According to transition-state theory on rev-vdW-DF2//r2SCAN+rVV10, the etch step *WOF2 + *F → WOF3(g) (the W is an adatom, and takes F from the terrace) on W(110) with 3.5 F per nm² on its terrace (1.13 nm² cell) (remark: not checked against measurements; a higher saddle may lie on the way; the products lie above the transition state) has a log10(k/s⁻¹) for barrier crossing at 25 °C of -0.1, a log10(k/s⁻¹) for barrier crossing at 250 °C of 5.5 and a log10(k/s⁻¹) for barrier crossing at 600 °C of 8.5.